{"compound": "As1 Ba2 O3 S3 Sc1", "space_group": "Fmm2, No. 42", "method": "DFT-PBEsol", "remark": "doubtful: the cell and its end members may not have kept one structure", "formation energy referenced to the Fm-3m phases of Ba2ScAsO6 and Ba2ScAsS6 [meV/atom]": 165.1}